Computed values

Sr2YPSe6 (space group P-1) by r²SCAN => ΔEf -1.54 eV per atom
CrHf7N4 (space group Pm) by GGA-PBEsol => ΔEf -1.19 eV per atom
BaIr2O5 (space group P-1) by r²SCAN => ΔEf -1.44 eV per atom
MgAuInS2 (space group P3) by r2SCAN+rVV10 => ΔEf -0.89 eV per atom
Cs6Ti7Te14 (space group R-3) by r²SCAN => ΔEf -1.01 eV per atom
La12Ni6Au (space group Im-3) by r²SCAN => ΔEf -0.29 eV per atom
Ru3O8 (space group R3) by r²SCAN => ΔEf -0.82 eV per atom
Ta5AuC4 (space group R-3m) by r²SCAN => ΔEf -0.61 eV per atom
Rh2FeSb (space group I4/mmm) by r²SCAN => ΔEf -0.26 eV per atom
CoNi4Be5 (space group R-3m) by r²SCAN => ΔEf -0.43 eV per atom
BaAg4O3 (space group P-1) by r²SCAN => ΔEf -0.85 eV per atom
CsRaLaMoO6 (space group F-43m) by HSE => ΔEf -2.50 eV per atom
MnRhZrO5 (space group Pbam) by r2SCAN+U => ΔEf -2.26 eV per atom
BiGaO2 (space group P21) by r2SCAN+rVV10 => ΔEf -1.52 eV per atom
RuIr11 (space group Cmmm) by r²SCAN => ΔEf -0.02 eV per atom
Ag2HfGeO5 (space group P41) by r²SCAN => ΔEf -1.88 eV per atom
Mn2SnSiO6 (space group Pnma) by r2SCAN+U+rVV10 => ΔEf -2.26 eV per atom
Cs5AuSn4 (space group R-3) by r2SCANh => ΔEf -0.32 eV per atom
Ti3S4F (space group P-3c1) by r2SCAN+rVV10 => ΔEf -1.94 eV per atom
Ba2GaF7 (space group C2/c), no spin by r2SCAN+U => ΔEf -3.74 eV per atom
TaFe2As3 (space group Pmn21) by r2SCAN+rVV10 => ΔEf -0.29 eV per atom
Cu2TiO4 (space group P1) by r²SCAN => ΔEf -1.80 eV per atom
VCr2Cu (space group P4/nmm) by r²SCAN => ΔEf 0.03 eV per atom
Cu4PdO5 (space group P42/m) by HSE => ΔEf -0.69 eV per atom